Computed values

Q: What does r²SCAN+rVV10 give for Ir2Se2BrCl (Pmc21)?
A: The formation energy is -0.43 eV/atom.